Simulation summary

Li₂CdSiSe₄ (space group I4̄2m) / rMS-RPBEl / volume 25 Å³ per atom
δ-Al₃Ni₂ (space group P3̄m1) / MACE-MPA-0 (machine-learned potential) / volume 14 Å³ per atom
Zn3CdSSe2Te (space group Ima2) / HSE06 / volume 25 Å³ per atom
TaW₂B₄ (space group Immm) / PBEsol / volume 10 Å³ per atom
Cs₄BaCaCl₄IBr₃ (space group Amm2) / MACE-MPA-0 (machine-learned potential) / volume 44 Å³ per atom
Bi₂S₂Se (space group R3̄m) / HSE06+D3 / volume 27 Å³ per atom
La5PSb4 (space group I4/mmm) / PET-MAD-S 1.6 (machine-learned potential) / volume 34 Å³ per atom
Hf₂Zr₄FeSn₂ (space group Amm2) / PBEsol / volume 21 Å³ per atom
SnGe2SiTe8 (space group P-4) / r²SCAN (remark: doubtful: it relaxed to a cell whose proportions differ from the given one's by over 8%) / volume 37 Å³ per atom
PtSSe (space group R-3m) / optB88-vdW / volume 21 Å³ per atom
InGaZnO4 (space group R3m) / PBEsol / volume 12 Å³ per atom
Sn₃SiO₈ (space group P2/m) / vdW-DF3-opt1 / volume 11 Å³ per atom